First-principles data

With HSE06, we obtain for a (1 0 0)-oriented surface of ZnAgAsO4 (I-4, #82) (t_film = 12.4 Å) a surface energy σ of 0.58 J m⁻².
With r2SCAN, we obtain for the (110) surface of chalcopyrite AgInSe2 (I-42d) (4.3 Å film) a surface energy σ of 0.31 J m⁻².
Calculations on a (10-10)-oriented surface of Sn3Co2RuSc3 (P-62m, #189) (t_film = 6.4 Å) with BEEF-vdW (remark: doubtful: it includes the strain energy of another functional's geometry) yield a surface energy σ of 1.49 J m⁻².
Calculations on a (0 1 0)-oriented surface of Fe2YLaCGe2 (Cm, #8) (t_film = 4.0 Å) with PBEsol yield a surface energy σ of 1.85 J m⁻².
Calculations on the (10-10) surface of Zr3Co2PdAl3 (P-62m) (6.0 Å film) with r2SCAN+rVV10 yield a surface energy σ of 2.50 J m⁻².
With PBEsol, we obtain for a (0 1 0)-oriented surface of Hg2CdSeTe2 (Cmc2_1, #36) (t_film = 11.7 Å) a surface energy σ of 0.19 J m⁻².
Calculations on a (10-10)-oriented surface of MgBa2F6 (P-3m1, #164) (t_film = 5.0 Å) with SevenNet-0 (machine-learned potential) yield a surface energy σ of 0.65 J m⁻².
Calculations on a (11-20)-oriented surface of Al6Cu3Ir (P3m1, #156) (t_film = 8.3 Å) with HSE06 (remark: doubtful: it includes the strain energy of another functional's geometry) yield a surface energy σ of 1.38 J m⁻².